{"formula": "tetragonal BiZnO₂Cl", "sg": "P4mm, no. 99", "xc": "PBEsol, harmonic", "PBEsol frequency of the lowest zone-center optical mode (imaginary given as negative) [1/cm]": 105, "highest zone-centre vibrational frequency in PBEsol neglecting LO–TO splitting [1/cm]": 483, "lowest phonon frequency at cell-doubling q-points (PBEsol, negative if imaginary) [1/cm]": 27, "most negative phonon frequency (PBEsol, 0 if no imaginary modes) [1/cm]": 0, "maximum phonon frequency (PBEsol) [1/cm]": 553, "⟨ω_ph⟩ from PBEsol [1/cm]": 242}